rVV10 gives GeH3BCl5PSn (P21/m) (at 1 GPa) (remark: doubtful) a hole mass (harmonic mean over directions) of 2.140 m_e.
GLLB-SC predicts that Pb4H6Cl10Si4 (P-1) (at 4.5 GPa) (remark: doubtful) has a hole mass (harmonic mean over directions) of 0.692 m_e.
vdW-DF2 predicts that Rb2NaNbO4 (I-42m) (remark: doubtful) has a hole mass (harmonic mean over directions) of 3.137 m_e.
GFN1-xTB (tight binding) gives h-BN (P63/mmc) (remark: doubtful) a hole mass (harmonic mean over directions) of 1.250 m_e.
optB88-vdW predicts that TlI-type stannous sulfide ((010)-plane biaxial strain: +1%) has a hole mass (harmonic mean over directions) of 0.150 m_e, an energy relative to the unstrained cell of 1.881 meV/atom and a mean in-plane stress, positive in tension of 1.154 GPa. In experiments on unstrained SnS (orthorhombic, Pnma), the hole mass is 0.95 m_e (density-of-states).
TASK gives ZnBr3 (C2) a hole mass (harmonic mean over directions) of 2.143 m_e.
r2SCAN+D3(BJ) gives GaAl2As3 (P3m1) ((0001)-plane biaxial strain: +3.6%) a hole mass (harmonic mean over directions) of 0.200 m_e.
rVV10 gives Sr3Bi2S4Te2 (R-3m) a hole mass (harmonic mean over directions) of 0.732 m_e, a shear modulus (Hill average) of 23.75 GPa, a Young's modulus (Hill average) of 59.56 GPa, an elastic constant C11 of 81.77 GPa and an elastic constant C12 of 23.41 GPa.
GLLB-SC predicts that C4H5N3S (P-1) (remark: doubtful) has a hole mass (harmonic mean over directions) of 5.125 m_e.
GLLB-SC gives SnZrO3 (Amm2) ((010)-plane biaxial strain: +0.5%) a hole mass (harmonic mean over directions) of 0.697 m_e.
r2SCAN+D3(BJ) gives C5FeO5 (C2/c) (at 1 GPa) (remark: doubtful) a hole mass (harmonic mean over directions) of 5.750 m_e.
GGA-PBEsol gives Cs3VO2S2 (Imm2) a hole mass (harmonic mean over directions) of 3.691 m_e.
r²SCAN predicts that Tl3WO3F3 (R3) (4 GPa) has a hole mass (harmonic mean over directions) of 1.921 m_e.
r²SCAN gives Zn2Cd4Se3Te3 (Cm) a hole mass (harmonic mean over directions) of 0.222 m_e.
r2SCAN+D3(BJ) predicts that C16H11ClO (P1) ((001)-plane biaxial strain: +1%) has a hole mass (harmonic mean over directions) of 2.747 m_e, an energy relative to the unstrained cell of 0.109 meV/atom and a mean in-plane stress, positive in tension of 0.176 GPa.
r2SCAN+rVV10 gives Pb2H4O2SSe (Pc) a hole mass (harmonic mean over directions) of 0.725 m_e.